Calculated properties

Sr2NiCu (P63/mmc) | optB86b-vdW | DOS within ~0.2 eV of E_F 0.776 states/eV per atom
orthorhombic Mg2AgF5 (#63) | PBEsol | electron effective mass m* 0.55 m0
tetragonal FeBi2 (#140), up-up-down-down spin configuration | OFR2 (remark: doubtful) | energy relative to the FM-initialized state 103.9 meV per Fe atom
titanite-type CaGe2O5 (C2/c), -1.2% biaxial strain in the (100) plane | PBEsol+D3 | computed energy band gap 2.82 eV
CaAg6Ge2 (P4/mmm), +2% biaxial strain in the (001) plane | HSE06 | DOS within ~0.2 eV of E_F 0.233 states/eV per atom | total energy per atom referenced to zero strain 3.938 meV atom⁻¹ | average of the two in-plane principal stresses (tension taken as positive) 1.419 GPa
C12H10Cl2CdN2O4 (P-1) | LDA | electron effective mass m* 6.15 m0
orthorhombic UAu2 (#65), under biaxial strain of +2% in the (001) plane | PBEsol | DOS within ~0.4 eV of E_F 1.560 states/eV per atom | average of the two in-plane principal stresses (tension taken as positive) 5.652 GPa
rhombohedral Ge3Si4C3 (#160) | r²SCAN | heat of formation 0.45 eV per atom